Calculated properties

a Si dangling bond (backed by three C) with added F near the interface of Al2O3 on 4H-SiC(0001), 0.9 Å into the 4H-SiC from interface 1, the Si face, (0001), of 4H-SiC against Al2O3
functional: r2SCAN
remark: one site in one model; the site was built around H, so may be tight; a lower structure may be missing; includes a wider rearrangement of the stack; not checked against measurements
binding energy (positive if bound) relative to interstitial F 4.8 Å into the 4H-SiC (Fermi level at mid-gap of 4H-SiC): 6.44 eV
binding energy (positive if bound) relative to interstitial F 4.8 Å into the 4H-SiC (Fermi level at the CBM of 4H-SiC): 4.67 eV